Calculated properties

* Al7AsP4Sb2 [P1]: revTPSS enthalpy of mixing ΔH_mix from the R3 end members Al7P4Sb3 and Al7P4As3 4.860 meV atom⁻¹